At the PBE0@PBE level, rhombohedral ordered Mg$_{0.5}$Zn$_{0.5}$O in R$\bar{3}$m shows a calculated band gap of 5.18 eV. In the lab, Mg0.5Zn0.5O (alloy) shows a band gap of 4.5 eV (film).